DFT results

At the r²SCAN level, manganese ruthenium gallium germanide (Mn₂Ru₄GaGe) (R-3m) shows an atomic volume of 13 A^3/atom.